- Sr2ScSbO6 (I4/m, tetragonal): LDA (VWN) (remark: doubtful) harmonic average of the effective mass of holes over crystal directions 1.800 m_0